DFT results

compound & symmetry & case & functional & remark & result \\
\hline
monoclinic PdAgF4 & No. 12 & - & hybrid DFT (HSE06) & - & D(E) averaged from about 0.2 eV below to about 0.2 eV above EF 0.171 states/eV per atom \\
monoclinic MgGeNb2O8 & No. 8 & neutral Mg interstitial (Mg(i)), 36-atom cell & DFT-PBEsol & doubtful: the cell isn't fully relaxed & net spin magnetisation per cell 0.665 Bohr magnetons; highest spin moment of any atom 0.201 Bohr magnetons \\